Computed values

F2 adsorbed on bare Si(100), with buckled dimers (p(2×2)), coverage 0.85 per nm², reacted: split into 2 × F (on Si), 1 F-F bond opened by rev-vdW-DF2//r²SCAN+rVV10 (remark: the same calculation in r2SCAN+rVV10 missed its lab check) => reaction energy for chemisorption from the gas, with reaction at the surface (negative = exothermic) -9.18 eV
3-hexyne adsorbed on dried amorphous SiO2, with strained, exposed Si and 1.4 free OH per nm², coverage 0.69 per nm², reacted: 1 of its C on 1 Si, 1 of its C on 1 O, inserted into a surface bond, and in the surface 1 Si-O bond opened by HSE06-D3//r²SCAN+rVV10 (remark: the same calculation in r2SCAN+rVV10 missed its lab check; one small patch, and a learned potential made the glass; the surface is metastable, as it has a lower form; other products may be lower) => reaction energy for chemisorption from the gas, with reaction at the surface (negative = exothermic) -2.18 eV